MS1 predicts that Zr4RuAlC2 [P-6m2] has an electronic DOS in a window of about ±0.4 eV centered on the Fermi energy of 0.522 states/eV per atom.
LDA gives Ni2CuTe4S2 [Cm] an electronic DOS in a window of about ±0.4 eV centered on the Fermi energy of 0.577 states/eV per atom.
HSE06 predicts that the neutral copper vacancy (VCu) (12-fold site) in AlCu<sub>5</sub>P [P4/mmm, tetragonal] (28-atom cell) has an electronic DOS in a window of about ±0.4 eV centered on the Fermi energy of 0.261 states/eV per atom.
HSE06 predicts that rhenium substituting for molybdenum (Re<sub>Mo</sub>) in MoRuTaV [P4mm, tetragonal] (1 in 8) has an electronic DOS in a window of about ±0.4 eV centered on the Fermi energy of 0.327 states/eV per atom.
PBEsol predicts that Al<sub>3</sub>Ir<sub>2</sub>La [Cmcm, orthorhombic] has an electronic DOS in a window of about ±0.4 eV centered on the Fermi energy of 0.465 states/eV per atom.
PBEsol gives beta-tungsten diphosphide an electronic DOS in a window of about ±0.4 eV centered on the Fermi energy of 0.181 states/eV per atom.
vdW-DF3-opt2 gives zinc substituting for copper (ZnCu) in Cu<sub>4</sub>RbSe<sub>3</sub> [P4/mmm, tetragonal] (1 in 16) an electronic DOS in a window of about ±0.4 eV centered on the Fermi energy of 0.396 states/eV per atom.
rev-vdW-DF2 predicts that indium substituting for germanium (InGe) (site 2 of 2) in C<sub>5</sub>Ge<sub>2</sub>Si<sub>5</sub>Sn<sub>2</sub> [R3m, rhombohedral] (1 in 6) has an electronic DOS in a window of about ±0.4 eV centered on the Fermi energy of 0.159 states/eV per atom.
PBEsol gives a neutral Hf-on-Ta antisite (site 1 of 5) in HfTa7C8 [P2/m] (32-atom cell) an electronic DOS in a window of about ±0.4 eV centered on the Fermi energy of 0.292 states/eV per atom.
PBEsol predicts that a neutral Sr-on-La antisite (site 3 of 3) in SrLa3Au4 [P4/mmm] (32-atom cell) has an electronic DOS in a window of about ±0.4 eV centered on the Fermi energy of 0.766 states/eV per atom.
BEEF-vdW gives zirconium substituting for titanium (ZrTi) (14-fold site) in Si<sub>4</sub>Ti<sub>5</sub> [P4<sub>1</sub>2<sub>1</sub>2, tetragonal] (1 in 20) an electronic DOS in a window of about ±0.4 eV centered on the Fermi energy of 0.648 states/eV per atom.
r²SCAN+SOC gives a neutral native strontium interstitial (Sr<sub>i</sub>) in ordered Ba<sub>0.5</sub>Sr<sub>2.5</sub>Mg<sub>2</sub> [P4/mmm, tetragonal] (40-atom cell) an electronic DOS in a window of about ±0.4 eV centered on the Fermi energy of 0.966 states/eV per atom.